Computed values

CaF2-type cobalt disilicide, +1.6% biaxial strain in the (001) plane by PET-MAD-S 1.6 (machine-learned potential) → E_strain 3.025 meV atom⁻¹, average in-plane normal stress (+ tensile, − compressive) 2.848 GPa
rhombohedral perovskite lanthanum gallate, -0.75% biaxial strain in the (0001) plane by GGA-PBEsol → E_strain 1.701 meV atom⁻¹, average in-plane normal stress (+ tensile, − compressive) -2.835 GPa
WPdSi (#62), +1% biaxial strain in the (001) plane by PET-MAD-S 1.6 (machine-learned potential) (remark: doubtful: it relaxed to a cell whose proportions differ from the given one's by over 8%) → E_strain 2.106 meV atom⁻¹, average in-plane normal stress (+ tensile, − compressive) 2.303 GPa
hexagonal diamond Si (P63/mmc), +0.5% biaxial strain in the (10-10) plane by spline MEAM (force field) → E_strain 0.674 meV atom⁻¹, average in-plane normal stress (+ tensile, − compressive) 1.085 GPa
Fe13Co3 (#123), -3% biaxial strain in the (001) plane by SevenNet-0 (machine-learned potential) → E_strain 4.313 meV atom⁻¹, average in-plane normal stress (+ tensile, − compressive) -1.691 GPa
cubic perovskite CsHgF3, +2.4% biaxial strain in the (001) plane by RPBE → E_strain 4.081 meV atom⁻¹, average in-plane normal stress (+ tensile, − compressive) 1.380 GPa
Ga5AlN6 (#157), -1% uniaxial strain along [11-20] by PET-OMat-S (machine-learned potential) → E_strain 1.019 meV atom⁻¹, uniaxial tensile stress (negative in compression) -2.896 GPa
CdSn5O6 (#8), +1.5% uniaxial strain along [100] by LDA → E_strain 1.026 meV atom⁻¹, uniaxial tensile stress (negative in compression) 1.257 GPa
BiSbSe3, two-dimensional crystal, +4.8% biaxial strain in its plane by r²SCAN → E_strain 34.97 meV atom⁻¹, mean in-plane 2D stress (positive = tensile) 3.718 N/m
ordered In0.5Al0.5P (#115), +0.5% uniaxial strain along [110] by GGA-PBE → E_strain 0.103 meV atom⁻¹, uniaxial tensile stress (negative in compression) 0.354 GPa
ordered CdSe0.5S0.5 (#115), -0.75% biaxial strain in the (001) plane by SevenNet-0 (machine-learned potential) → E_strain 0.385 meV atom⁻¹, average in-plane normal stress (+ tensile, − compressive) -0.292 GPa
ordered CoGe0.25Si0.75 (#146), -2% biaxial strain in the (10-10) plane by GGA-PBEsol → E_strain 11.95 meV atom⁻¹, average in-plane normal stress (+ tensile, − compressive) -8.999 GPa